{"formula": "Al2SbAs", "sg": "P-4m2", "case": "1 + 1 superlattice", "xc": "GGA-PBEsol", "average electron effective mass [m_0]": 0.13}
{"formula": "hexagonal PdNiBi", "sg": "P-62m", "xc": "optPBE-vdW", "remark": "doubtful", "density of states within about 0.2 eV of the Fermi energy [states/eV per atom]": 0.545}